Task: estimate the r2SCAN+rVV10 result for MgLaCa$_{2}$N in P4/mmm.
Answer: volume-specific absorption cross-section σ$_{abs}$/V of a small sphere in H₂O (400–700 nm) 19 μm²/μm³ and volume-specific absorption cross-section σ$_{abs}$/V of a small sphere in H₂O (700–1350 nm) 12 μm²/μm³

Q: What does r²SCAN give for Al$_{3}$Cu$_{2}$NiScY$_{2}$ in Amm2?
A: The volume-specific absorption cross-section σ$_{abs}$/V of a small sphere in H₂O (400–700 nm) is 17 μm²/μm³ and the volume-specific absorption cross-section σ$_{abs}$/V of a small sphere in H₂O (700–1350 nm) is 6.5 μm²/μm³.